DFT results

bixbyite In$_2$O$_3$, Ti substitutional on In next to a N substitutional on O, charge +3, spin 1/2, on the In site with 6 O at a mean 2.19 Å, about C1 symmetry, nucleus: In with 5 O at 2.11 to 2.18 Å, 2.63 Å from the atom with the most spin; DD-PBE0 on HSE06 geometries (remark: the isotropic part lacks core polarization); isotropic hyperfine coupling constant a$_{iso}$ for ¹¹⁵In -39.0 MHz; b(¹¹⁵In) (A∥ = a + 2b) 7.00 MHz